DFT results

According to LDA, VTi4N4 in I4/m (compare: mixture) has a computed band gap in LDA of 0.00 eV.
According to LDA, ferrous thiocyanate in C2/m (compare: mixture) has a computed band gap in LDA of 0.61 eV.
According to LDA, Ca2Si3S in R-3m (compare: mixture) has a computed band gap in LDA of 0.00 eV.
According to LDA, CrSc2N3 in P-3m1 (compare: elements) has a computed band gap in LDA of 0.58 eV.